First-principles data

Compound  Theory  Remark  Shortest adatom–Si bond length at the global-minimum site [Å]  Adatom z coordinate at its ground-state site, with the clean surface's topmost atom at z = 0 [Å]  QTAIM (Bader) charge at the minimum-energy site [e]  Adatom spin moment magnitude (Hirshfeld) at the preferred adsorption site [Bohr magnetons]
single Si adatom on Si(100)-(2×1), with one Cl on each dimer atom  r²SCAN+rVV10  a lower site may have been missed; the adatom is metastable, as it's lower once it enters or rearranges the surface  2.39  -2.21  0.16  0.00